Calculated properties

Calculations on SiTeS (C2/m) (temperature: 600, bands: hse06, doping: 19) with Boltzmann transport with scattering in proportion to the density of states (r2SCAN's bands fitted to HSE06's, with spin-orbit coupling) yield an n-type Seebeck coefficient S (10¹⁹ cm⁻³, 600 K, DOS-proportional scattering) of -430 uV/K and a p-type Seebeck coefficient S (10¹⁹ cm⁻³, 600 K, DOS-proportional scattering) of 464 uV/K.

Calculations on Th$_3$PN$_3$ (R3m) (temperature: 600, bands: hse06, doping: 19) with Boltzmann transport with scattering in proportion to the density of states (r2SCAN's bands fitted to HSE06's, with spin-orbit coupling) yield an n-type Seebeck coefficient S (10¹⁹ cm⁻³, 600 K, DOS-proportional scattering) of -354 uV/K and a p-type Seebeck coefficient S (10¹⁹ cm⁻³, 600 K, DOS-proportional scattering) of 318 uV/K.